{"formula": "InGaZnO₄ quenched into the amorphous state at 3 K ps⁻¹", "case": "O atom (neighbours Ga at 1.90 Å (which has 3 O), Zn at 1.97 Å (4 O), In at 2.19 Å (5 O), In at 2.32 Å (5 O); 2.32 Å from the defect) at an O vacancy (charge +1; the missing O was bonded to 1 In, 1 Ga and 2 Zn; nearest metals Ga at 1.6 Å, In at 2.1 Å, Zn at 2.5 Å, Zn at 2.5 Å and Zn at 3.7 Å)", "xc": "LAK on r2SCAN geometries", "remark": "a learned potential made the glass; this form is never the stable one in HSE06", "net s spin on the atom (in its PAW sphere) [electrons]": 0.008, "net p spin on the atom (in its PAW sphere) [electrons]": 0.057}